DFT results

1. bare Ru(0001) surface, band of the C-O stretch of CO bonded to W (the higher in wavenumber of 2 such; one mode per cell) at the reacting site after the step W(CO)5* → W(CO)4* + CO* (earlier: W(CO)6 dissociates at its bond to CO), A_cell = 1.0 nm²: r2SCAN+rVV10 (remark: such values missed their lab check in r2SCAN+rVV10; the product may have lower forms) harmonic wavenumber 2100 cm-1
2. AuAl (P21/m), N at a vacancy of Au near Au on Al's site, replacing one 2e Al atom whose nearest neighbor is Au at 2.61 Å, cell with β = 92°: RPBE (remark: not checked against measurements; may depend on the cell's size) formation energy relative to that of interstitial N next to a vacancy of Al, vacancy on the 2e Al site whose nearest neighbor is Au at 2.61 Å -0.98 eV